NbC (Fm-3m, cubic), vacancy-mediated migration of scandium, Nb-site substitutional–vacancy pair, vacancy also on the Nb site | DFT-r2SCAN | Bader charge on Sc in the most stable configuration 1.70 e | Sc magnetic moment in the lowest-energy configuration 0 Bohr magnetons | relaxation volume Ω_rel of the lowest-energy state -1.7 Å³ | shortest Sc–C interatomic distance in the most stable configuration 2.27 Å